Simulation summary

When a Si dangling bond (backed by two Si and one Ge) with added Cl near the interface of HfO2/SiO2 on Si0.75Ge0.25(001) strained to Si (0.5 Å into the Si0.75Ge0.25 from interface 1, the upper (001) face of Si0.75Ge0.25 against SiO2) is calculated with hybrid DFT (HSE06) (remark: one site in one model; the site was built around H, so may be tight; a lower structure may be missing; not checked against measurements), the binding energy (positive if bound) relative to a free Cl atom (charge 0 before and after) is 4.04 eV, the binding energy (positive if bound) relative to a free Cl atom (Fermi level at the VBM of Si0.75Ge0.25) is 4.04 eV, the binding energy (positive if bound) relative to a free Cl atom (Fermi level at mid-gap of Si0.75Ge0.25) is 4.04 eV and the binding energy (positive if bound) relative to a free Cl atom (Fermi level at the CBM of Si0.75Ge0.25) is 3.70 eV.